DFT results

According to r2SCAN, triclinic La2Cu2O5 (space group P-1) has a NN Cu–O separation of 1.87 Å and a NN La–O separation of 2.38 Å.

At the r²SCAN+U level, trigonal CuCoGaF6 (space group P-31c) shows a NN Ga–F separation of 1.90 Å, a NN Co–F separation of 2.05 Å and a NN Cu–F separation of 2.24 Å.

According to r2SCAN, tetragonal Pd5AuTe (space group P4/mmm) has a NN Pd–Te separation of 2.65 Å, a NN Pd–Au separation of 2.83 Å and a distance between nearest palladium atoms of 2.83 Å.

According to r2SCAN, monoclinic Bi6TiV2O16 (space group C2) has a NN V–O separation of 1.67 Å, a NN Ti–O separation of 1.89 Å and a NN Bi–O separation of 2.17 Å.